r2SCAN+rVV10 gives Cs2 I6 Ru1 Tl1 in R-3, No. 148 a principal EFG component Vzz at the Cs site of 0.50 ×10²¹ V/m², an EFG asymmetry (Cs) of 0.35, a modulus of the cesium nuclear quadrupole coupling e²Qq/h of 0.042 MHz, a highest-frequency Cs NQR line of 0.009 MHz, a principal EFG component Vzz at the Tl site of 0.70 ×10²¹ V/m² and an EFG asymmetry (Tl) of 0.20.
r2SCAN+rVV10 gives ordered Mg0.75Cd0.25Te in P-4m2, No. 115 a mean Mg Bader volume of 7.6 Å3, a mean Cd Bader volume of 24.4 Å3 and a mean Te Bader volume of 55.5 Å3.